Computed values

GaAlIn4As4Sb2 in #12 by HSE (remark: doubtful: it includes the strain energy of another functional's geometry) -> energy of mixing from In2AlAs2Sb and In2GaAs2Sb in the P-3m1 structure 0.065 meV/atom